First-principles data

crystal, symmetry, case, functional, remark, result, measured
Al4 Cu1 Ni5, P4/mmm, -, MACE-MPA-0 (machine-learned potential), -, C44 115.7 GPa; polycrystalline Poisson's ratio ν (Hill average) 0.334, -
ordered Mg₀.₄Cd₀.₄Zn₀.₂S, Cm, "Ag atom occupying a Zn lattice site, 1 in 5", HSE, -, theoretical largest eigenvalue gap in the neighborhood of the Fermi level 2.132 eV; theoretical HOMO-LUMO gap 0.700 eV; net spin magnetic moment per cell 1 μ_B; largest local magnetic moment (spin contribution) 0.244 μ_B, -
Ba3 P1 Sb2, P-62m, "Sn atom occupying a Sb lattice site, 8.33% Sn", GGA-PBEsol, "doubtful: the moment doesn't fit the electron count, so bands are partly filled on this k-mesh", net spin magnetic moment per cell 0.504 μ_B; largest local magnetic moment (spin contribution) 0.114 μ_B, -
chalcopyrite MgSiP₂, -, "Mo atom occupying a Mg lattice site, 25% Mo", r²SCAN, -, length of lattice vector a 5.575 angstrom; lattice parameter c 10.58 angstrom; avg. dopant–NN distance (4 neighbors) 2.370 angstrom; volumetric strain based on volume per atom -1.477 %, -
Co2Al5, R-3m, "(11-20) surface, 5.5 Å film", MACE-MPA-0 (machine-learned potential), -, specific surface energy 1.4 J/m^2, -
Ba2 Ge1 O6 Zr1, Fm-3m, "Al atom occupying a Ge lattice site, 1 in 4", r²SCAN, -, length of lattice vector a 8.095 angstrom; avg. dopant–NN distance (6 neighbors) 1.961 angstrom; volumetric strain based on volume per atom 0.273 %, -
Ba1 Mg1 O2, P4/nmm, "H atom occupying an O lattice site (6-fold site), 1 in 16", PBEsol+D3(BJ), doubtful, net spin magnetic moment per cell 0.185 μ_B; largest local magnetic moment (spin contribution) 0.005 μ_B, -
LiF2H, R-3m, -, GGA-PBEsol, -, ΔH_f -2.4 eV atom⁻¹, "formation enthalpy -945.3 kJ/mol, or -2.449 eV/atom (298 K)"
Ir2 Ni1, I4/mmm, -, GGA-PBEsol, -, mean atomic volume 13 Å³ per atom, -
Co1 Cu1 Ge2 Hf2, P3m1, -, GGA-PBEsol, -, mean density of states in a window of roughly ±0.2 eV centred on E_F 0.244 states/eV per atom; arithmetic mean of the Voigt and Reuss shear moduli 90.91 GPa; Hill-averaged Young's modulus 229.3 GPa; C11 290.7 GPa; C12 125.3 GPa; C13 96.01 GPa, -
ordered AgCl₀.₅I₀.₅, I-42d, -, r²SCAN, -, C33 38.29 GPa; C44 5.93 GPa; highest zone-center phonon frequency of the computed cell 184.9 cm-1; polycrystalline Poisson's ratio ν (Hill average) 0.452; polycrystalline longitudinal sound velocity 2.643 km s⁻¹; transverse acoustic velocity v_T in polycrystalline form 0.781 km s⁻¹, -
O6 Sr1 V2, C2/m, -, PBEsol+U, -, theoretical minimum direct band gap 2.869 eV, -
MoO₃-II, -, -, HSE, -, theoretical largest eigenvalue gap in the neighborhood of the Fermi level 3.066 eV; theoretical HOMO-LUMO gap 3.066 eV, MoO3 (Pnma): band gap 2.9 eV (crystalline)
Al5 Ga2 N7, C2/m, -, HSE, -, theoretical largest eigenvalue gap in the neighborhood of the Fermi level 4.417 eV; theoretical HOMO-LUMO gap 4.417 eV, -
Rb2AgCoCl6, Fm-3m, "neutral Ag vacancy, 40-atom cell", r2SCAN+rVV10, "doubtful: the moment doesn't fit the electron count, so bands are partly filled on this k-mesh", net spin magnetic moment per cell 11.43 μ_B; largest local magnetic moment (spin contribution) 2.684 μ_B, -
gamma-H₄NBr, -, "isolated sheet, 2 layers", DFT-LDA, -, m_e* 0.41 mₑ, -
Ir2 Pt1 Ti3, P4/mmm, "(110) slab, 8.1 Å film", HSE, doubtful: it includes the strain energy of another functional's geometry, specific surface energy 2.3 J/m^2, -
Ba1 Ga2 Ir1, R-3m, "(11-20) slab, 6.4 Å film", GGA-PBEsol, -, mean density of states in a window of roughly ±0.2 eV centred on E_F 0.845 states/eV per atom, -
F8 Mg1 Sb2, -, "neutral vacancy on the Sb sublattice in a sheet, 33-atom cell", r²SCAN, -, net spin magnetic moment per cell 1 μ_B; largest local magnetic moment (spin contribution) 0.493 μ_B, -
In5Ga3TeSe7, Pm, "neutral Se-on-Ga antisite (site 3 of 3), 32-atom cell", rVV10, -, net spin magnetic moment per cell 0.969 μ_B; largest local magnetic moment (spin contribution) 0.360 μ_B, -
Mo3CrC4, Imm2, "(100) surface, 7.1 Å film", GGA-PBEsol, -, mean density of states in a window of roughly ±0.2 eV centred on E_F 0.507 states/eV per atom, -
In3Ga3AsSb5, P3m1, -, r²SCAN, -, length of lattice vector a 4.443 angstrom; lattice parameter c 21.81 angstrom, -
ordered Ba₀.₅Ca₀.₅Rh₂In, P2/m, -, r²SCAN, -, crystal density 6.947 g/cm3; ⟨d_NN⟩ 2.718 angstrom; mean bond length at the Ba site for 2-fold coordination 2.956 angstrom; mean bond length at the Ca site for 2-fold coordination 2.741 angstrom, -
HgSnBi2, Fm-3m, "(110) surface, 8.1 Å film", WC, -, work function 4.1 eV, -
N2 W1 Zn1, P6₃/mmc, "(11-20) slab, 5.8 Å film", PET-OMat-S (machine-learned potential), -, specific surface energy 2.0 J/m^2, -
Bi2Sb4SeTe8, Cm, "sheet, 2 layers", r2SCAN-L, doubtful, electron affinity 4.2 eV, -
MnFe2Ni2, P4/mmm, -, r²SCAN, -, length of lattice vector a 2.607 angstrom; lattice parameter c 17.38 angstrom, -
Li1 Nb1 O2, P6₃/mmc, "Br atom occupying an O lattice site, 1 in 16", SevenNet-l3i5 (machine-learned potential), -, substitution energy E_sub 5.3 eV, -
Bi1 In1 O3, R3c, "Ti atom occupying a Bi lattice site, 1 in 8", r²SCAN, -, length of lattice vector a 5.788 angstrom; lattice parameter c 14.52 angstrom; avg. dopant–NN distance (6 neighbors) 2.135 angstrom; volumetric strain based on volume per atom -3.120 %, -
In5Ga3S8, Cm, -, DFT-LDA, doubtful: it includes the strain energy of another functional's geometry, ΔH_f -0.7 eV atom⁻¹, -
Ti6TaMoCu4, I4/mmm, -, GGA-PBEsol, -, mean density of states in a window of roughly ±0.4 eV centred on E_F 1.230 states/eV per atom; highest zone-center phonon frequency of the computed cell 276.8 cm-1, -
Pd1 Pt3 Te8, R-3, -, r²SCAN, "doubtful: differences from other cells or methods may come from unequal k-meshes, smearings or other settings", arithmetic mean of the Voigt and Reuss shear moduli 30.29 GPa; Hill-averaged Young's modulus 81.98 GPa; C11 131.4 GPa; C12 76.04 GPa; C13 71.77 GPa; C33 136.0 GPa, -